Q: What does r²SCAN give for an ordered alloy formed by replacing 1 out of every 8 Ti atoms with Cr in TiN (space group Fm-3m, No. 225) (neutral Ti7CrN8 cell of symmetry Fm-3m, in tension along [100], other stresses relaxed) (remark: the structure may change to another form before the highest stress; the magnetic moment jumps along the path)?
A: The magnetic moment per 16-atom cell at 7.5% tensile strain is 1.52 μ_B, the magnetic moment per 16-atom cell at 10% tensile strain is 2.41 μ_B, the magnetic moment per 16-atom cell at 12.5% tensile strain is 2.5 μ_B, the magnetic moment per 16-atom cell at 15% tensile strain is 2.43 μ_B, the magnetic moment per 16-atom cell at 17.5% tensile strain is 2.35 μ_B and the magnetic moment per 16-atom cell at 20% tensile strain is 2.26 μ_B.

Q: What does r²SCAN give for one impact of a neutral 50 eV Ar atom on bare α-Al2O3(0001) (incident along the normal, aimed at a point 0.1 Å from the highest Al atom, on a line that passes 0.10 Å from Al at the top and 1.61 Å from O 0.1 Å below the top, slab at 0 K, at the moment of the greatest force on the projectile) (remark: not checked against measurements; one trajectory, not a mean)?
A: The E_pot relative to the resting slab plus the isolated projectile is 23.79 eV.